With r2SCAN+rVV10, we obtain for the tetragonal InGaP2(100) [zincblende (110)]/orthorhombic Pb3O4(100) interface an interfacial work of separation of 1.49 J/m², a shortest distance across the interface of 1.57 angstrom and an interface dipole Δ of -0.05 eV.

Calculations on the tetragonal Ca4P2O(001)/cubic CdSe(110) interface with r2SCAN+rVV10 yield an interfacial work of separation of 0.61 J/m², a shortest distance across the interface of 2.64 angstrom and an interface dipole Δ of -1.60 eV.

With r2SCAN+rVV10, we obtain for the cubic NiAl(110)/monoclinic Nb2O5(001) interface (remark: this method failed a lab check: work of separation) an interfacial work of separation of 1.01 J/m².

With dielectric-dependent PBE0, we obtain for an a-Ti0.6Y0.4O1.8/GaN gate stack (remark: a learned potential made the glass) a theoretical Eg,ins of 5.088 eV.

Calculations on the β-(Al0.25Ga0.75)2O3/β-Al0.5In0.25Ga1.25O3 heterojunction on β-Ga2O3(010) with a dielectric-dependent hybrid with spin–orbit coupling yield a conduction band offset ΔEc (positive if lower in β-(Al0.25Ga0.75)2O3) of -0.234 eV, a theoretical band gap of β-(Al0.25Ga0.75)2O3 of 5.440 eV and a theoretical band gap of β-Al0.5In0.25Ga1.25O3 of 5.172 eV.

Calculations on the interface between CuAu(101) and C49-type TiSi2(111) with r2SCAN+rVV10 yield an interfacial work of separation of 2.30 J/m², an adhesion work (no more than twice the surface energy of the metal) of 2.30 J/m², a wetting angle of 51 ° and an interfacial distance of 1.69 angstrom.

Calculations on bismuth occupying the antimony site at the boundary between the InAs layer and the underlying GaSb(001) (impurity sheet density 1.33×10¹⁴ cm⁻²) with HSE yield an energy difference ΔE (Sb site in the bulk-like region of GaSb minus main interfacial site) of 0.00 eV, a solute energy measured from the principal interface site (substitutional for Sb, third GaSb atomic plane) of 0.00 eV and a site energy w.r.t. the main interface site (substituting for Sb, 1st GaSb atomic layer) of 0.00 eV.

Calculations on the cubic AlSb(110)/tetragonal MgF2(110) interface with r2SCAN+rVV10 with HSE06 band edges yield a valence band offset ΔEv (positive if lower in MgF2) of 6.85 eV and a conduction band offset ΔEc (positive if lower in MgF2) of -1.23 eV.